1. cubic SrTiO3 (Pm-3m) with W on 3.7% of the Ti sites (6.2×10²⁰ cm⁻³), periodic array of neutral dopants, at the undoped r2SCAN lattice, no spin-orbit coupling: TASK on r²SCAN geometries (remark: not checked against measurements) ΔEC on doping, lowest sublevel of the split edge -0.040 eV, unfolded spectral weight of the lowest component of the split conduction band minimum 67 %, doping-induced shift of the second-lowest level of the split conduction band edge 0.109 eV, unfolding weight of the second CBM sublevel in order of increasing energy 32 %
2. shorted Hf0.5Zr0.5O2 FeCAP (Pca21 phase, (001) orientation) with RuAl(110) on both sides, 8 cation planes thick, ordered alloy, CsCl-type RuAl strained to fit the film, abrupt single-domain model, polarization counted from cubic fluorite, with 1 O added for each outermost cation at its top interface, polarized toward the top interface: TASK on r²SCAN+rVV10 geometries (remark: not checked against measurements) n-type Schottky barrier shift at the top interface with respect to the stoichiometric case -0.19 eV
3. amorphous Ga2O3 containing an O_i defect, site whose q = 0 relaxed structure is a peroxide, Ga–O distances 1.97 and 1.98 Å to one O and 1.94 and 1.95 Å to its partner, n-type limit with EF at the CBM, ½O2 reservoir: HSE06 (remark: a learned potential made the glass; not checked against measurements, and a related check on crystals missed; one site in one model; includes a lasting rearrangement of the glass) E_f (q = -2) -2.35 eV
4. C-substituted AlSb (F-43m, Sb-site dopant fraction 6.25%, dopant concentration 1.1×10²¹ cm⁻³), without spin-orbit coupling, r2SCAN+rVV10 cell size and shape kept as before doping, periodically spaced neutral dopants: r²SCAN (remark: not checked against measurements) undoped-host L-valley offset EL − Ec 0.229 eV, Ec(Γ) − E_CBM in the undoped host 0.626 eV
5. tetragonal STO in I4/mcm, No. 140, F_O–Mg_Ti, charge -1, on the O site with 2 Ti at 1.96 Å and 4 Sr at 2.76 Å, atom: Sr with 1 F at 2.60 Å and 11 O at 2.66 to 2.87 Å, 2.6 Å from the defect: PBEsol ΔSCF on r²SCAN geometries (remark: such values missed their lab check, which had only other elements) Sr 3d XPS chemical shift relative to the defect-free host 0.18 eV
6. SrF2(111) facet, reaction Sr* + F* + Ga(NMe2)3(g) → Sr(NMe2)* + GaF(NMe2)2(g) at a top Sr atom (originally bonded to 7 F), 1.29 nm^2 surface supercell: r²SCAN+rVV10 (remark: not checked against measurements) ΔE of ligand uptake 1.49 eV
7. gas-phase protolysis TaH3Cp2 + PH3 → TaH2(PH2)Cp2 + H2: ωB97M-V//ωB97X-D3(BJ) (remark: this method missed its lab check on activation energies) enthalpy of activation at 298 K (singlet pathway, from separated reactants) 174.6 kJ/mol
8. gaseous Mg(iPr)2, name: diisopropylmagnesium: PBE0-D3(BJ)//ωB97X-D3(BJ) (remark: not checked against measurements) vertical ionization energy 7.24 eV, adiabatic ionization energy 6.82 eV, adiabatic electron affinity (EA_a) 0.36 eV, anion vertical detachment energy 0.78 eV
9. In-Ga-O in the amorphous phase (In:Ga at. ratio 2:1), O atom (bonded to 2 In and 2 Ga; 3.46 Å from the defect) at an O vacancy (charge +2; the missing O was bonded to 4 In; nearest metals In at 2.3 Å, In at 2.3 Å, In at 2.5 Å, In at 2.7 Å and Ga at 3.8 Å): r²SCAN (remark: such values missed their lab check; a learned potential made the glass) oxygen-17 quadrupolar coupling C_Q 3.51 MHz, electric field gradient asymmetry parameter 0.63
10. F-terminated m-HfO2(-111) (18.3 F nm⁻²), N atom (bonded to H and 2 C, and to Hf of the surface) of intact adsorbed HNMe2, adsorption density 0.76 nm⁻²: HSE06 ΔSCF on r²SCAN+rVV10 geometries (remark: its lab check passed, but had no case like this; the surface is metastable, as it has a lower form; a bond of the surface opens) N 1s core ionization energy (relative to the vacuum level of the surface with no adsorbate, calibrated using one experimental peak) 406.25 eV
11. reaction PtCl2(CO)2* → PtCl2(CO)* + CO* on Si-terminated PtSi(011) (axes b < a < c) precovered with 5.7 I per nm², cell cross-section 1.58 nm^2: RPBE//rev-vdW-DF2 (remark: the surface itself rearranges; the layer rearranges into a higher form than its reference, and a lower one may exist; getting through the layer probably has a higher barrier; only an estimate, as no saddle converged; it binds differently on the clean surface; the clean surface's value is doubtful) ΔETS relative to the clean surface (gas-phase reference for both) 3.23 eV
12. cubic OsAl in Pm-3m, No. 221, calcium diffusion by exchange with a vacancy, substituting for Al, as a complex with a vacant Al site: PBEsol on r²SCAN geometries (remark: not checked against measurements; an upper bound; activation energies built on it missed their lab check) migration barrier in all three dimensions 4.44 eV, highest transition-state energy among the impurity hops, referenced to the ground-state impurity–vacancy complex 3.28 eV
13. alpha-aluminum oxide in R-3c, No. 167, Hf_Al–O_i, charge +1, atom: O with 1 O at 1.43 Å and 3 Al at 1.87 to 1.99 Å, bonded to the defect's own O: HSE06 ΔSCF on r²SCAN geometries (remark: such values missed their lab check) O 1s XPS chemical shift relative to the defect-free host 2.95 eV
14. third transition structure of acid hydrolysis by H3O⁺ of the Ge-O bond of Ge(OH)3-OGe(OH)3 (GeO2 cluster model) in water, 4 further explicit waters, etchant at 1 mol/L, associative path; at this point: H transfer: ωB97M-V/SMD//B3LYP-D4 Wiberg bond order between the central Ge and the leaving O 0.39, IAO partial charge of the central Ge 1.75 e, net atomic charge of the leaving O from IAO population analysis -0.79 e
15. dissociative ionization of gaseous CoI(CO)3 by electron impact to give CoI(CO)2 + CO⁺ + 2 e⁻: CCSD(T)//ωB97X-D3(BJ) (remark: not checked against measurements; some of this molecule's thresholds have a large triples correction; a ground state's spin is unsure) thermochemical threshold Eth(0 K) 15.10 eV
16. non-crystalline In–Ga–Zn oxide with [In]:[Ga]:[Zn] = 1:3:6, Ga atom (neighbours O at 1.80, 1.82, 1.85 and 1.90 Å; nearest metal Zn at 3.13 Å; 6.89 Å from the defect) at an O vacancy holding one H (charge 0; as H on metal; the missing O was bonded to 4 Zn; nearest metals Zn at 1.8 Å, Zn at 2.2 Å, Zn at 2.8 Å, Zn at 2.9 Å and In at 3.4 Å): LAK on r²SCAN geometries (remark: not checked against measurements; a learned potential made the glass; it may ionize in a larger cell; the isotropic part lacks core polarization; this form is never the stable one in HSE06) A_iso(⁶⁹Ga) 119 MHz, smallest-magnitude principal value of the ⁶⁹Ga hyperfine tensor 114 MHz, gallium-69 principal hyperfine parameter A of intermediate magnitude 115 MHz, principal value of A(⁶⁹Ga) with the largest magnitude 129 MHz